Simulation summary

Within r2SCAN, KLi₂CuF₈ (P1̄, no. 2) is found to have an effective mass of electrons in the [111̄] direction of 6.6 m_e.
PmSm₄N₅ (I4, no. 79) was studied in r2SCAN, where its electron eff. mass (ab plane) equals 0.11 m_e and its conduction-band effective mass along c equals 0.55 m_e.